Calculated properties

| formula | case | functional | surface energy [J/m2] |
|---|---|---|---|
| chalcopyrite ZnSnN₂ | (110) slab, 5.0 Å film | r2SCAN+SOC | 1.73 |